First-principles data

amorphous SiC:H with a hydrogen content of 42 at.% (simulation cell Si$_{40}$C$_{44}$H$_{60}$), reaction Si-CH3 + CH3OH → Si-OCH3 + CH4 of one molecule with one Si-CH3 bond, at one 1.85 Å bond picked for a low transition state, with the attacked Si bonded to 4 C, and the leaving C to 3 H and 1 Si at angles of 105°, 111° and 116° to the bond by transition-state theory on r2SCAN+rVV10 (remark: not checked against measurements; the glass is a bond-switching model; no tunnelling or back reaction) => log10 of the pre-exponential factor in s⁻¹ at 25 °C, including the zero-point contribution 15.2, log₁₀ k (k in s⁻¹, from the reactant complex, 400 °C) 2.5, base-10 logarithm of the per-bond reaction rate in s⁻¹ under equilibrium with the gas phase (p = 1 bar, T = 400 °C) -7.8, log10 of the pre-exponential factor in s⁻¹ at 400 °C, including the zero-point contribution 13.8, log₁₀ k (k in s⁻¹, from the reactant complex, 900 °C) 6.9, base-10 logarithm of the per-bond reaction rate in s⁻¹ under equilibrium with the gas phase (p = 1 bar, T = 900 °C) -2.6
amorphous GeSe network, reaction Ge-Se + HF → Ge-F + H-Se of one molecule with one Ge-Se bond, at one 2.4 Å bond picked as typical, with the attacked Ge bonded to 2 Se and 2 Ge, and the leaving Se to 2 Ge at an angle of 96° to the bond by transition-state theory on r2SCAN+rVV10 (remark: not checked against measurements; a learned potential made the glass; the attacked bond doesn't fully break; no tunnelling or back reaction) => log10 of the pre-exponential factor in s⁻¹ at 25 °C, including the zero-point contribution 14.5, log₁₀ k (k in s⁻¹, from the reactant complex, 400 °C) 2.9, base-10 logarithm of the per-bond reaction rate in s⁻¹ under equilibrium with the gas phase (p = 1 bar, T = 400 °C) -1.3, log10 of the pre-exponential factor in s⁻¹ at 400 °C, including the zero-point contribution 13.5, log₁₀ k (k in s⁻¹, from the reactant complex, 900 °C) 7.1, base-10 logarithm of the per-bond reaction rate in s⁻¹ under equilibrium with the gas phase (p = 1 bar, T = 900 °C) 1.9